Simulation summary

- Cu3Mo2O9 (P-1): r2SCAN+DMFT at 600 K, paramagnetic DMFT instantaneous local magnetic moment 0.932 μB, long-time local moment from DMFT 0.83 μB
- M-fergusonite SmNbO4: r²SCAN shear modulus 57 GPa, modulus of elasticity 151 GPa